Calculated properties

We ran r²SCAN on Ag$_3$PSe$_4$(010) in Pmn2$_1$, no. 31 (top layer 2 Se, then 2 Ag) and found that its outer atoms move out from slab middle (Se) is 0.05 Å.

When MgMn(CO$_3$)$_2$(10-14) in R-3, no. 148 (top layer O, then O and MgMnC$_2$O$_2$) is calculated with r2SCAN+U, the outer atoms move out from slab middle (O) is -0.06 Å.

We ran r²SCAN on L10 MnIr(001) in P4/mmm, no. 123 (top layer a half layer of Mn, then Ir) and found that its outer atoms move out from slab middle (Mn) is -0.21 Å.

When BaSr$_2$O$_3$(10-12) in P-3m1, no. 164 (top layer BaSr$_2$O$_3$, then BaSr$_2$O$_3$) is calculated with r²SCAN, the outer atoms move out from slab middle (O) is -0.11 Å, the outer atoms move out from slab middle (Sr) is -0.10 Å and the outer atoms move out from slab middle (Ba) is 0.13 Å.

When the (010) surface of Ca3Zn3Al in Cmcm (ending in 2 Ca over Zn) is calculated with r²SCAN, the outer atoms move out from slab middle (Ca) is -0.24 Å.

We ran r²SCAN on KGaCr$_2$O$_8$(001) in C2/m, no. 12 (top layer a half layer of K, then O) and found that its outer atoms move out from slab middle (K) is -0.24 Å.

We ran r²SCAN on Ti$_4$NiC$_2$(010) in Cmcm, no. 63 (top layer a half layer of Ti, then Ti) and found that its outer atoms move out from slab middle (Ti) is -0.26 Å.

We ran r2SCAN+U on UV$_3$O$_{10}$(100) in P-1, no. 2 (top layer 2 O, then O) and found that its outer atoms move out from slab middle (O) is -0.05 Å.